With r2SCAN meta-GGA, we obtain for Pt₈Ge [I4/mmm] a shear modulus G of 48 GPa and an elastic modulus of 135 GPa.

Calculations on CoN (cobalt mononitride) [P4₂/mnm] with r2SCAN meta-GGA yield a shear modulus G of 40 GPa and an elastic modulus of 112 GPa.